Within PBEsol, Ag₃Au₃Ga₈Sr₂ [Immm] is found to have an average distance d_avg from Au to the 5 nearest atoms of 2.634 angstrom.

Within r2SCAN, AuB₂CuS₄ [P1] is found to have an average distance d_avg from Au to the 5 nearest atoms of 2.428 angstrom.